CuGaCl4 (space group P-42c) by PBE -> net magnetization 0.0 μ_B/atom
CaMg₂Sb₂ (space group P3̄m1, No. 164) by diffusion Monte Carlo on cohesion (with LDA's fixed nodes, against r2SCAN) -> change in cohesive energy on going from DFT to diffusion QMC -0.09 eV atom⁻¹
NaLiAs₂S₄ (space group P1, No. 1) by HSE06 -> calculated energy band gap 2.1 eV
L21 Fe₂TaGa by r2SCAN -> largest local moment 1.99 μ_B, magnetisation μ0M 0.00 T, absolute value of the spin polarization at EF 0.0 %, energy by which FM order is favored over the best competing order -14 meV per magnetic atom